compound	space group	method	result
Ti2CrIr2CuGa2	Fmm2, #42	DFT (r2SCAN)	density 10.93 g/cm³; mean distance to the nearest neighbour 2.592 Å; lattice constant a 8.559 Å; lattice constant b 8.576 Å; lattice constant c 12.18 Å
wurtzite SnC	P63mc	DFT (r2SCAN)	density 6.752 g/cm³; mean distance to the nearest neighbour 2.183 Å; lattice constant a 3.566 Å; lattice constant c 5.839 Å; shortest distance from Sn to another atom 2.183 Å